crystal & symmetry & case & method & result \\
\hline
Mo2CrB6P12 & P-62m & temperature: 300 & r2SCAN & lattice thermal conductivity along c at 300 K by the Boltzmann equation in r2SCAN 53.23 W/(m K) \\
CaLaTi2O5N & Pc & - & r2SCAN & density 5.19 g/cm³; energy above competing phases 16 meV/atom; cohesive energy 6.65 eV/atom \\
Zn5Ga9Ge5BN20 & I-4 & - & HSE06 & computed band gap 3.14 eV \\
wurtzite-derived N$_4$WZn$_3$ & - & - & Boltzmann equation in r2SCAN & share of the lattice thermal conductivity that is tunnelling between modes at 300 K by the Boltzmann equation in r2SCAN 0.48 %; ratio of the best direction's lattice thermal conductivity to the worst's at 300 K by the Boltzmann equation in r2SCAN 1.25; lattice thermal conductivity in its worst direction at 300 K by the Boltzmann equation in r2SCAN 33.15 W/(m K); mean width of the phonons, as a share of their frequency, at 300 K by the Boltzmann equation in r2SCAN 0.57 %; mean lattice thermal conductivity in r2SCAN at 300 K 37.1 W/(m K) \\